DFT results

orthorhombic indium phosphide (InP₅) (Pmc2₁), free carriers (electrons) by r2SCAN + spin-orbit coupling (remark: The undoped crystal's own electrons and holes change the coefficient by 10 μV/K or more up to 10¹⁸ per cm³ at 600 K and up to 10¹⁹ at 900 K, and the second set's often at heavier doping and lower temperature too. Those values hang on the gap, and on giving electrons and holes the same relaxation time. r2SCAN usually makes a gap too narrow. HSE06 gives these bands a gap of 0.90 eV) => highest power factor over relaxation time (with a coefficient of at least 100 microvolt per K, 300 K) 5.5 ×10¹⁰ W/(m K² s)
monoclinic Ca₄Te₂SeS (P2/m) by r2SCAN + spin-orbit coupling => undoped Seebeck coefficient (900 K) -271 μV/K
milotaite (PdSbSe) by r2SCAN => rms displacement along one axis at 0 K (Pd) 0.037 Å, rms displacement along one axis at 0 K (Sb) 0.036 Å, rms displacement along one axis at 0 K (Se) 0.041 Å
tetragonal copper magnesium gallium sulfide (CuMg₂GaS₄) (I-42m) by r2SCAN => vibrational free energy (50 K) 43 meV/atom, vibrational free energy (100 K) 40 meV/atom, vibrational free energy (200 K) 25 meV/atom, vibrational free energy (298 K) 1 meV/atom, vibrational free energy (600 K) -113 meV/atom, vibrational free energy (1000 K) -323 meV/atom